Computed values

| formula | symmetry | system | method | remark | result |
|---|---|---|---|---|---|
| WVCrO6 | #102 | double counting: following, bands: r2scan, kelvin: 600, wavelength: 633 | r2SCAN+DMFT at 600 K with no U on the anions | - | 633 nm optical reflectivity within DMFT 22 %; DMFT absorption coefficient at 633 nm 9.9 per μm; optical absorption edge of the insulator at α = 5 μm⁻¹ from dynamical mean-field theory 1.3 eV; solar-weighted absorptance of a 200 nm layer from dynamical mean-field theory 76 % |
| TiYO3 | #2 | double counting: following, bands: r2scan, kelvin: 600, wavelength: 633 | r2SCAN+DMFT at 600 K with no U on the anions | - | 633 nm optical reflectivity within DMFT 14 %; DMFT absorption coefficient at 633 nm 3.9 per μm; optical absorption edge of the insulator at α = 5 μm⁻¹ from dynamical mean-field theory 2.1 eV; solar-weighted absorptance of the 200-nm-thick insulator film from dynamical mean-field theory 48 % |
| Ni3GeO6 | #148 | double counting: following, bands: r2scan, kelvin: 600, wavelength: 633 | r2SCAN+DMFT at 600 K with no U on the anions | - | 633 nm optical reflectivity within DMFT 26 %; DMFT absorption coefficient at 633 nm 24.5 per μm; optical absorption edge of the insulator at α = 5 μm⁻¹ from dynamical mean-field theory 1.1 eV; solar-weighted absorptance of a 200 nm layer from dynamical mean-field theory 80 % |
| vanadium antimonate | #109 | double counting: following, bands: r2scan, kelvin: 600, wavelength: 633 | r2SCAN+DMFT at 600 K with no U on the anions | - | 633 nm optical reflectivity within DMFT 15 %; DMFT absorption coefficient at 633 nm 5.2 per μm; optical absorption edge of the insulator at α = 5 μm⁻¹ from dynamical mean-field theory 1.3 eV; solar-weighted absorptance of the 200-nm-thick insulator film from dynamical mean-field theory 59 % |
| trirutile WV2O6 | - | double counting: following, bands: r2scan, kelvin: 600, wavelength: 633 | r2SCAN+DMFT at 600 K with no U on the anions | - | 633 nm optical reflectivity within DMFT 19 %; DMFT absorption coefficient at 633 nm 11.1 per μm; optical absorption edge of the insulator at α = 5 μm⁻¹ from dynamical mean-field theory 0.6 eV; solar-weighted absorptance of a 200 nm layer from dynamical mean-field theory 86 % |
| calcite-type vanadium borate | - | double counting: following, bands: r2scan, kelvin: 600, wavelength: 633 | r2SCAN+DMFT at 600 K with no U on the anions | - | 633 nm optical reflectivity within DMFT 11 %; DMFT absorption coefficient at 633 nm 0.8 per μm; optical absorption edge of the insulator at α = 5 μm⁻¹ from dynamical mean-field theory 3.9 eV; solar-weighted absorptance of a 200 nm layer from dynamical mean-field theory 32 % |
| Ir2CoSeS3 | #166 | double counting: following, bands: r2scan, kelvin: 600, wavelength: 633 | r2SCAN+DMFT at 600 K with no U on the anions | - | 633 nm optical reflectivity within DMFT 36 %; DMFT absorption coefficient at 633 nm 21.0 per μm; optical absorption edge of the insulator at α = 5 μm⁻¹ from dynamical mean-field theory 1.1 eV; solar-weighted absorptance of the 200-nm-thick insulator film from dynamical mean-field theory 80 % |
| Mn3Ni5O12 | #148 | double counting: following, bands: r2scan, kelvin: 600, wavelength: 633 | r2SCAN+DMFT at 600 K with no U on the anions | - | 633 nm optical reflectivity within DMFT 25 %; DMFT absorption coefficient at 633 nm 13.4 per μm; optical absorption edge of the insulator at α = 5 μm⁻¹ from dynamical mean-field theory 0.8 eV; solar-weighted absorptance of the 200-nm-thick insulator film from dynamical mean-field theory 85 % |
| CrCuPbS3 | #63 | double counting: following, bands: r2scan, kelvin: 600, wavelength: 633 | r2SCAN+DMFT at 600 K with no U on the anions | - | 633 nm optical reflectivity within DMFT 44 %; DMFT absorption coefficient at 633 nm 28.2 per μm; optical absorption edge of the insulator at α = 5 μm⁻¹ from dynamical mean-field theory 1.1 eV; solar-weighted absorptance of the 200-nm-thick insulator film from dynamical mean-field theory 81 % |
| NbVO4 | P21212 | double counting: following, bands: r2scan, kelvin: 600, wavelength: 633 | r2SCAN+DMFT at 600 K with no U on the anions | - | 633 nm optical reflectivity within DMFT 18 %; DMFT absorption coefficient at 633 nm 7.0 per μm |
| NiPdO3 | R3c | - | r2SCAN+DMFT at 600 K with no U on the anions | as a metal, which may be false | 633 nm optical reflectivity within DMFT 37 % |
| TaVO4 | I41md | double counting: following, bands: r2scan, kelvin: 600, wavelength: 633 | r2SCAN+DMFT at 600 K with no U on the anions | - | 633 nm optical reflectivity within DMFT 17 %; DMFT absorption coefficient at 633 nm 4.5 per μm; optical absorption edge of the insulator at α = 5 μm⁻¹ from dynamical mean-field theory 2.3 eV; solar-weighted absorptance of a 200 nm layer from dynamical mean-field theory 51 % |
| Nb6V3O11 | C2/m | double counting: following, bands: r2scan, kelvin: 600, wavelength: 633 | r2SCAN+DMFT at 600 K with no U on the anions | - | 633 nm optical reflectivity within DMFT 38 %; DMFT absorption coefficient at 633 nm 21.2 per μm; optical absorption edge of the insulator at α = 5 μm⁻¹ from dynamical mean-field theory 1.4 eV; solar-weighted absorptance of the 200-nm-thick insulator film from dynamical mean-field theory 75 % |